DFT results

Within HSE06 (partly with r2SCAN force constants) + T-matrix and Boltzmann transport, nickel incorporated on the aluminum sublattice (Ni_Al) in aluminum arsenide (neutral, 3 unpaired electrons, 1e20 defects/cm³) (remark: the same calculation in r2SCAN missed its lab check; leaves out scattering by the defect's spin or reorientation) is found to have a κL (300 K, defect mass perturbation only) of 73.2 W/mK and a LTC at room temperature with the defect modelled solely by changes in interatomic force constants of 57.7 W/mK. An interstitial tantalum atom (Ta_i) in 4H-silicon carbide [P6_3mc] (4H polytype, charge +3, no free-carrier scattering, averaged over directions) was studied in HSE06 (partly with r2SCAN force constants) + T-matrix and Boltzmann transport (remark: the same calculation in r2SCAN missed its lab check on dopants that give free carriers; the defect's scattering is probably a little low; from a small supercell, whose images affect the defect strongly), where its lattice thermal conductivity (LTC) with 1 × 10^17 defects/cm^3 at room temperature equals 462 W/mK, its lattice thermal conductivity at room temperature for a defect concentration of 1 × 10¹⁸ cm⁻³ equals 408 W/mK, its κL at room temperature with 1 × 10¹⁹ defects/cm³ equals 266 W/mK and its lattice thermal conductivity at room temperature for a defect concentration of 1 × 10²⁰ cm⁻³ equals 101 W/mK.